Formula, Symmetry, System, Method, Remark, Result
NiPS, Pca21, "(110) surface, 7.7 Å film", BEEF-vdW, -, E_vac − EF 5.41 eV
NiCuTe, No. 216, "(110) slab, 4.1 Å film", HSE, -, E_vac − EF 4.93 eV
ZrPdGe, No. 62, "titanium replacing zirconium (TiZr), 25% Ti", r²SCAN, -, cell length a 6.644 Å; b lattice parameter 3.929 Å; c-axis length 7.694 Å; average of the 15 shortest interatomic distances from the doping site 3.062 Å; change in average atomic volume -2.324 %
Sc₂InGaN₄, No. 160, "neutral gallium vacancy (VGa), 32-atom cell", r²SCAN, "doubtful: the moment doesn't fit the electron count, so bands are partly filled on this k-mesh", net spin magnetization integrated over the cell 2.392 μB; maximum atom-resolved spin moment 0.531 μB